Computed values

amorphous InGaZnO4 (cooled at 3 K/ps), O atom (bonded to 2 In and 1 Ga; 3.69 Å from the defect) at interstitial H (charge +1; as a hydroxyl; nearest metals Zn at 2.4 Å, Zn at 2.4 Å, In at 2.6 Å, Zn at 2.7 Å and In at 2.9 Å) by r2SCAN (remark: such values missed their lab check; a learned potential made the glass) => ¹⁷O quadrupole coupling C_Q (eQV_zz/h) 3.88 MHz, quadrupole asymmetry parameter η 0.88